Computed values

orthorhombic In1 Li1 S2 [#31] by r²SCAN+D3(BJ)-ATM => electron effective mass 0.29 electron masses
rhombohedral Ir1 Ru4 Ti3 [#166] by GGA-PBEsol => bulk modulus 252 GPa
FrLuTe2 [P63/mmc] by r²SCAN => density 6.919 g/cm³, mean distance to the nearest neighbour 3.265 Å, lattice constant a 4.473 Å, lattice constant c 18.10 Å, mean distance from the Lu site to its 6 nearest neighbours 3.066 Å
monoclinic Be1 Cd4 Mg1 Se2 Te4 [#5], -1% uniaxial deformation along [010] by BEEF-vdW => theoretical smallest direct gap 0.873 eV
orthorhombic Ac1 Lu1 Se3 [#63] by r²SCAN+rVV10 => hole mass (harmonic mean over directions) 0.432 m_e
tetragonal Cs2 Nb1 O4 Rb1 [#121] by HSE06+BSE => binding energy of the lowest direct exciton 0.770 eV, refractive index at 589 nm with excitons 1.787
VIr2Zn [P4/mmm], +2% biaxial strain in the (001) plane, other dimensions held by GGA-PBEsol (remark: without LO-TO splitting) => highest zone-center phonon 281 cm⁻¹
monoclinic Al2 N4 Sc1 Y1 [#12], -1.2% equibiaxial strain in (010) by r²SCAN => energy relative to the unstrained cell 3.852 meV/atom, mean in-plane stress, positive in tension -4.906 GPa
rhombohedral F3 S1 Se2 Y3 [#155] by HLE16 => electron effective mass 0.48 electron masses
Ga2Al3N5 [R3m], -2.4% biaxial strain in the (0001) plane by PET-OMAD-S (machine-learned potential) => energy relative to the unstrained cell 18.02 meV/atom, mean in-plane stress, positive in tension -11.54 GPa
trigonal Mg4 O8 Si1 Sn1 [#156] by r²SCAN => theoretical band gap 3.7 eV
CsRb2Au3As2 [R-3m] by r²SCAN => lattice constant a 6.435 Å, lattice constant c 20.82 Å, density 6.971 g/cm³, mean distance to the nearest neighbour 2.927 Å